Within HSE06 (relaxed in HSE06), interstitial H in a non-crystalline In-Ga-Zn mixed oxide (In:Ga:Zn = 2:1:1 by moles of metal) (EF at CBM, ½H2 as reference state, 171-atom structure no. 6) (remark: a learned potential made the glass; the activation energy is too high, to judge by measurements) is found to have a ΔEf(min) + ΔEm(long-range) for charge state +1 of 0.14 eV.

interstitial H in a non-crystalline In-Ga-Sn mixed oxide (In:Ga:Sn = 4:1:1 by moles of metal) (EF at CBM, ½H2 as reference state, 155-atom structure no. 6) was studied in HISS (remark: a learned potential made the glass; the activation energy is too high, to judge by measurements on In-Ga-Zn oxides), where its ΔEf(min) + ΔEm(long-range) for charge state +1 equals 0.16 eV.

interstitial H in amorphous InGaZnO4 of low density (5.53 g/cm³) (168-atom sample no. 4, Fermi level at the conduction band minimum, against ½H2) was studied in r²SCAN (remark: a learned potential made the glass; the activation energy is too high, to judge by measurements; corrected for the glass's own relaxation), where its ΔEf(min) + ΔEm(long-range) for charge state +1 equals 0.10 eV.

hydrogen interstitial defect in a-Sn-Zn-O, Sn/Zn = 1/1 (EF at CBM, ½H2 as reference state, 155-atom structure no. 5) was studied in DD-PBE0 (remark: a learned potential made the glass; the activation energy is too high, to judge by measurements on In-Ga-Zn oxides), where its ΔEf(min) + ΔEm(long-range) for charge state +1 equals 0.47 eV.

interstitial H in a non-crystalline In-Ga-Zn mixed oxide (In:Ga:Zn = 5:1:6 by moles of metal) (EF at CBM, ½H2 as reference state, 162-atom structure no. 2) was studied in HSE06 (remark: a learned potential made the glass; the activation energy is too high, to judge by measurements), where its ΔEf(min) + ΔEm(long-range) for charge state +1 equals -0.18 eV.

Within DD-PBE0, interstitial H in amorphous In-Ga-Zn oxide (In:Ga:Zn = 3:2:1) (174-atom sample no. 1, Fermi level at the conduction band minimum, against ½H2) (remark: a learned potential made the glass; the activation energy is too high, to judge by measurements) is found to have a ΔEf(min) + ΔEm(long-range) for charge state +1 of 0.48 eV.

hydrogen interstitial defect in a-In-Sn-O, In/Sn = 5/1 (EF at CBM, ½H2 as reference state, 155-atom structure no. 1) was studied in HSE06 (remark: a learned potential made the glass; the activation energy is too high, to judge by measurements on In-Ga-Zn oxides), where its ΔEf(min) + ΔEm(long-range) for charge state +1 equals -0.40 eV.

Within HSE06 (relaxed in HSE06), interstitial H in a non-crystalline In-Hf-Zn mixed oxide (In:Hf:Zn = 3:1:2 by moles of metal) (EF at CBM, ½H2 as reference state, 145-atom structure no. 2) (remark: a learned potential made the glass; the activation energy is too high, to judge by measurements on In-Ga-Zn oxides) is found to have a ΔEf(min) + ΔEm(long-range) for charge state +1 of 0.44 eV.

Within HSE06 (relaxed in HSE06), interstitial H in amorphous In-W oxide (In:W = 14:1) (mean over samples, Fermi level at the conduction band minimum, against ½H2) (remark: a learned potential made the glass; the activation energy is too high, to judge by measurements on In-Ga-Zn oxides) is found to have a ΔEf(min) + ΔEm(long-range) for charge state +1 of -0.11 eV.